First-principles data

rock salt AlN with As on 2.08% of the anion sites (σ = 0, Al48N47As supercell) was studied in r²SCAN (remark: the same calculation in r2SCAN+rVV10 missed its lab check), where its energy above the wurtzite phase equals 406.9 meV per formula unit.
Within r²SCAN, B on Ga's site next to a vacancy of N in wurtzite GaN in P63mc (charge +3, Cs symmetry, local vibrational mode: the 8th highest of 9, in a phonon gap) is found to have a mode kinetic energy fraction on the defect B of 0.22, a proportion of the vibrational mode's kinetic energy carried by an N neighbour 1.52 Å away from the B of the defect (greater share of 2 such neighbours) of 0.21, a mode kinetic energy fraction on N at 1.53 Å from the defect's B of 0.20, a fraction of the mode's kinetic energy on an N atom 1.52 Å from the defect's B (smaller fraction of 2 such atoms) of 0.16 and a polar angle θ of the displacement relative to c (defect B) of 32 deg.